Computed values

Within DFT (r2SCAN), substitutional gallium on the germanium site in ordered Sn0.875Ge0.125 [P-43m, No. 215] (1 out of 4) (remark: doubtful) is found to have a substitution energy of -0.15 eV.

Within PET-OMat-S (machine-learned potential), substitutional gallium on the indium site in indium monoantimonide [P3m1, No. 156] (1 out of 18) is found to have a substitution energy of 0.03 eV.

Substitutional iodine on the selenium site in ordered HgS0.5Se0.5 [P3m1, No. 156] (1 out of 9) was studied in DFT (r2SCAN), where its substitution energy equals 0.10 eV.

Substitutional antimony on the magnesium site in parascandolaite (potassium trifluoromagnesate) (1 out of 7) was studied in DFT (r2SCAN) (remark: doubtful: it includes the strain energy of another functional's geometry), where its substitution energy equals 8.45 eV.

Substitutional gallium on the cadmium site in Mg2SnCdSe4 [P4/mmm, No. 123] (1 out of 4) was studied in PET-OMat-S (machine-learned potential), where its substitution energy equals 0.32 eV.

Within DFT-PBEsol, substitutional silicon on the boron site in Zn2BVAs4 [I-4, No. 82] (1 out of 4) is found to have a substitution energy of -0.91 eV.

Within DFT (LDA), substitutional bromine on the sulfur site in ordered CdSe0.75S0.25 [P-43m, No. 215] (1 out of 4) (remark: doubtful: it includes the strain energy of another functional's geometry) is found to have a substitution energy of 0.57 eV.

Within DFT (LDA), substitutional phosphorus on the carbon site in α-ditantalum carbide (1 out of 9) (remark: doubtful: it includes the strain energy of another functional's geometry) is found to have a substitution energy of 1.75 eV.

Substitutional carbon on the nitrogen site in ordered W0.5Mo0.5N [P63/mmc, No. 194] (1 out of 16) was studied in PET-OMAD-S (machine-learned potential), where its substitution energy equals 0.43 eV.

Ge substituting for Si in SrSi2 [P4132] (1 in 16) was studied in r2SCAN+SOC (remark: doubtful: it includes the strain energy of another functional's geometry), where its substitution energy equals -0.11 eV.

Se substituting for N in NaNO2 [Imm2] (1 in 8) was studied in WC (remark: doubtful: it includes the strain energy of another functional's geometry), where its substitution energy equals -0.21 eV.

Within DFT-PBE, substitutional lead on the aluminum site in ordered In0.5Al0.5P [P3m1, No. 156] (1 out of 9) is found to have a substitution energy of 1.99 eV.

Substitutional silver on the magnesium site in Li7Mg [P-6m2, No. 187] (1 out of 6) was studied in DFT-PBEsol, where its substitution energy equals -0.25 eV.

Substitutional fluorine on the oxygen site (site 4 of 4) in Mg4Zn3O7 [C2/m, No. 12] (1 out of 21) was studied in DFT-PBE, where its substitution energy equals 0.79 eV.

Within DFT-PBEsol, substitutional nitrogen on the sulfur site in cobalt sulfoantimonide [P213, No. 198] (1 out of 8) is found to have a substitution energy of 3.06 eV.

Within PBE+D3(BJ), substitutional chlorine on the oxygen site in mercury monoxide [P3221, No. 154] (1-in-12 doping, with -0.75% equibiaxial strain parallel to (0001)) is found to have a substitution energy of 0.70 eV.

Within rVV10, substitutional chlorine on the sulfur site (site 1 of 3) in NbSn2S6 [P-3m1, No. 164] (1 out of 24) is found to have a substitution energy of -0.33 eV.

Within PET-OMat-S (machine-learned potential), substitutional phosphorus on the germanium site (site 8 of 13) in ordered Sn0.0625Ge0.8125Si0.125 [P3m1, No. 156] (1 out of 39) is found to have a substitution energy of -0.38 eV.

Substitutional mercury on the aluminum site in Ga2AlN3 [Cmc21, No. 36] (1 out of 4) was studied in MACE-MPA-0 (machine-learned potential), where its substitution energy equals 6.71 eV.

Within r2SCAN+D3(BJ), Cd substituting for Ga in In2GaSb3 [Cm] (1 in 5) (remark: doubtful: it includes the strain energy of another functional's geometry) is found to have a substitution energy of 0.46 eV.

Within DFT-PBE, substitutional chlorine on the oxygen site (next to 1 Pt and 2 Ru) in RuPtO4 [Cmmm, No. 65] (1 out of 16) (remark: doubtful: it includes the strain energy of another functional's geometry) is found to have a substitution energy of 2.40 eV.

Within DFT (LDA), Sb substituting for Nb in TaNbS2Se2 [P-6m2] (1 in 4) (remark: doubtful: it includes the strain energy of another functional's geometry) is found to have a substitution energy of 4.11 eV.

Within DFT (r2SCAN), substitutional antimony on the selenium site in cubic palladium diselenide (1 out of 16) is found to have a substitution energy of -0.35 eV.

Substitutional lead on the bismuth site in BiTaN2S [P-6m2, No. 187] (1 out of 6) was studied in LAK (remark: doubtful: it includes the strain energy of another functional's geometry), where its substitution energy equals -0.28 eV.

Substitutional rhenium on the tungsten site (site 2 of 2) in ordered W0.5Mo0.5Si2 [P2, No. 3] (1 out of 6) was studied in DFT-PBE (remark: doubtful: it includes the strain energy of another functional's geometry), where its substitution energy equals 0.61 eV.

Within DFT-PBE, Li substituting for Hg in HgZnSTe [R3m] (1 in 7) is found to have a substitution energy of -1.24 eV.

Substitutional lanthanum on the tantalum site in TaWS4 [P-6m2, No. 187] (1 out of 4) was studied in rev-vdW-DF2, where its substitution energy equals 2.11 eV.

Substitutional chlorine on the oxygen site (next to 1 Al and 2 Nb) in aluminum orthoniobate [Pbcn, No. 60] (1 out of 32) was studied in LAK (remark: doubtful: it includes the strain energy of another functional's geometry), where its substitution energy equals 4.55 eV.

Substitutional carbon on the nitrogen site (next to 3 V and 3 Zr) in Zr2VN3 [P-3m1, No. 164] (1 out of 12) was studied in DFT (LDA) (remark: doubtful: it includes the strain energy of another functional's geometry), where its substitution energy equals 1.95 eV.

Within PBE+D3(BJ), substitutional arsenic on the selenium site in Hf3S4Se2 [P-3m1, No. 164] (1 out of 8) is found to have a substitution energy of 2.14 eV.

Within DFT (r2SCAN), substitutional zinc on the gallium site in Sc2GaAlO6 [R3, No. 146] (1 out of 4) is found to have a substitution energy of 3.16 eV.

Within AM05, substitutional lead on the aluminum site in Ti2NbRu4Al [R-3m, No. 166] (1 out of 4) (remark: doubtful: it includes the strain energy of another functional's geometry) is found to have a substitution energy of 2.70 eV.